First-principles data

r2SCAN with HSE06 band edges gives Co on Ti's site in rutile TiO2 in P42/mnm (in the growth that favours it most, with chemical potentials relative to the elements of -1.77 eV for Co and -7.76 eV for Ti) (remark: not converged with the cell's size; not checked against measurements) a formation energy E$_{f}$ of the defect with charge -3 for a Fermi level at the top of the valence band of 7.34 eV.

r2SCAN with a full core hole gives an O atom (neighbours In at 2.05 Å (which has 6 O), In at 2.10 Å (5 O), In at 2.10 Å (5 O); 2.07 Å from the defect) at an O vacancy (charge +2; the missing O was bonded to 3 In; nearest metals In at 1.8 Å, In at 2.4 Å, In at 2.5 Å, In at 3.2 Å and In at 3.3 Å) in amorphous In-Ga-Zn-O (In:Ga:Zn = 10:1:1) (convolved with a 1 eV broadening function, energies calibrated on the observed peak of ZnO) (remark: not checked against measurements; a learned potential made the glass) a peak absorption cross section at the oxygen K edge (1st peak out of 6) of 0.85 Mb, a cross section at the 2nd of 6 maxima in the O K-edge NEXAFS of 0.82 Mb, an oxygen K-edge X-ray absorption cross section at peak 3 of 6 of 0.56 Mb, an O K-edge absorption cross section at the 4th of 6 peaks of 0.54 Mb, an O K-edge absorption cross section at the 5th of 6 peaks of 0.54 Mb and an O K-edge absorption cross section at the 6th of 6 peaks of 0.54 Mb.

ωB97M-V//ωB97X-D3(BJ) predicts that the reaction of ScCl$_{3}$ with CH$_{3}$OH to form Sc(CH$_{3}$O)Cl$_{2}$ and HCl in the gas phase (remark: this method missed its lab check on transition metals' reaction enthalpies) has a reaction Gibbs energy Δ$_{r}$G at 100 °C and 1 bar of 10.3 kJ/mol, a reaction Gibbs energy Δ$_{r}$G at 200 °C and 1 bar of 11.1 kJ/mol, a reaction Gibbs energy Δ$_{r}$G at 300 °C and 1 bar of 11.8 kJ/mol and a reaction Gibbs energy Δ$_{r}$G at 400 °C and 1 bar of 12.5 kJ/mol.

DD-RSH-CAM predicts that a N-for-Se substitution in MgSe$_{4}$Zn$_{3}$ in P-43m (ordered alloy) (remark: a charge may not be stable; a lower state may be missing; this method missed its lab check) has a (2+/+) CTL above the VBM of 0.14 eV and a (2+/+) CTL below the CBM of 3.23 eV.

PBEsol gives a (597) slab of CoSi$_{2}$ (cobalt disilicide) (fluorite structure, unreconstructed, vicinal to (111), terraces terminated by a complete Si-Co-Si trilayer, most stable edge termination in PBEsol at mid-range chemical potentials, lowest-coordinated atom 5-fold Si, Si excess of 1 per period relative to bulk plus terraces) (remark: not checked against measurements) a work function of 5.02 eV.

HSE06 ΔSCF on r2SCAN+rVV10 geometries predicts that an N atom (bonded to 2 C and Si, and to Hf of the surface) of intact adsorbed SiH3(NiPr2) on bare monoclinic HfO2(-111) (coverage 0.76 per nm²) (remark: not checked against measurements; at best metastable, as a reacted form is lower) has a N 1s binding energy shift relative to N bonded to 2 C and Si in gas-phase SiH$_{3}$(NiPr$_{2}$) of -0.28 eV.

PBE0-D3(BJ) on r2SCAN+rVV10 geometries predicts that one NH3 molecule in amorphous SiOₓ with x = 1.5 (modelled as Si44O66) (at one cell's lowest site, centred 2.47 Å from the nearest atom of the undisturbed glass, closest contact N to Si 2.18 Å) (remark: not checked against measurements; the glass is a bond-switching model) has an E$_{sol}$ (vs. free gas, < 0 if bound) of -0.68 eV.

HSE06 (relaxed in HSE06) + transition-state theory with r2SCAN prefactors predicts that interstitial H in amorphous In-Zn-O with an In/Zn atomic ratio of 2/1 (N = 168 atoms, sample 8) (remark: a learned potential made the glass; the activation energy is too high, to judge by measurements; corrected for the glass's own relaxation) has an Arrhenius pre-exponential of the diffusivity as log10(D$_{0}$ in cm²/s), q = +1, T = 100–400 °C of -0.8.

BEEF-vdW on rescaled rev-vdW-DF2 geometries predicts that Ir substituted for one Si atom 4.5 Å below the Si-terminated hexagonal MoSi$_{2}$(10-11) surface (remark: the same calculation in rev-vdW-DF2 missed its lab check on pure metals) has a formation energy of substitutional Ir on the Si site (referenced to the elemental solids) of 1.81 eV.

r2SCAN gives a freestanding [110]-oriented nanowire, 0.45 nm in diameter, of AlOs in Pm-3m (5 atoms per unit cell, composition Al$_{3}$Os$_{2}$) (remark: not checked against measurements; partly reconstructed from the ideal cut; magnetic here, unlike the bulk, perhaps spuriously) an energy ΔE above the bulk crystal at T = 0 K with Al metal as the reservoir for atoms in excess of stoichiometry of 1.787 eV/atom and an excess energy per unit nominal surface area at 0 K with metallic aluminum as the reference for surplus atoms of 2.39 J m-2.

rev-vdW-DF2 predicts that Si/Ti-terminated Ti$_{5}$Si$_{3}$(0001) with adsorbed HCHO (remark: this method missed its lab check; the program warned about an electronic state) has an adsorbate binding energy (negative = attractive) of -3.16 eV and a reaction energy to form it from the gases CH$_{4}$, H$_{2}$O and H$_{2}$ of -0.83 eV.

rev-vdW-DF2 predicts that Ir(cyclo[CCHCHCHCH])(cod) adsorbed on Ir(100) (cod: 1,5-cyclooctadiene) (remark: an adsorbate's ring lies on the surface, and has nearly left its metal) has a shortest Ir-Ir bond length at the adsorbate/surface interface of 2.63 angstrom, a shortest adsorbate-to-substrate C–Ir bond distance of 2.05 angstrom, a maximum Ir-C bond length within the adsorbate of 2.21 angstrom and a d$_{max}$(C-C) within the adsorbate of 1.54 angstrom.

HSE06 gives O_i near the a-La$_{2}$O$_{3}$/a-SiO$_{2}$ interface (3.3 Å into amorphous La$_{2}$O$_{3}$ from interface 1, bonded to 3 La + 1 O at charge 0 and to 4 La at charge -2, E$_{F}$ at the VBM of amorphous La$_{2}$O$_{3}$, vs O$_{2}$ molecules) (remark: one site in one model; not checked against measurements) a formation energy (q = 0) of -0.40 eV.

PBEsol predicts that wurtzite GaN alloyed with Zn and Ge at 25% and 25% of the cation sites, respectively (zero pressure, one Ga$_{24}$Zn$_{12}$Ge$_{12}$N$_{48}$ SQS, single-domain state) (remark: the same calculation in r2SCAN+rVV10 missed its lab check) has a d$_{33}$ of 2.6 pm/V, a d$_{31}$ of -1.4 pm/V, a d$_{15}$ of -3.3 pm/V and a d33,f (clamped film, along c) of 1.84 pm/V.

r2SCAN gives an O vacancy near the interface of orthorhombic Hf0.5Zr0.5O2(100) on amorphous Al2O3 (2.1 Å into the orthorhombic Hf0.5Zr0.5O2 from interface 1, at a site bonded to 2 Hf + 1 Zr) (remark: one site in one model; the same calculation in HSE06 missed its lab check) an effective correlation energy U for defect charge q = +1 of 0.38 eV, an effective correlation energy U for defect charge q = 0 of 0.95 eV and an effective correlation energy U for defect charge q = -1 of -0.30 eV.

r2SCAN on HSE06 geometries predicts that a C-for-O substitution complexed with a Fe-for-Ga substitution in beta-gallium(III) oxide (charge +3, spin 2, on the Ga site with 6 O at a mean 2.00 Å and the O site with 3 Ga at a mean 1.87 Å, about Cs symmetry, nucleus: C with 3 O at 1.29 Å and 1 Fe at 2.49 Å, part of the defect, 2.49 Å from the atom with the most spin) has a site spin magnetisation (Voronoi-cell integration) of -0.005 electrons.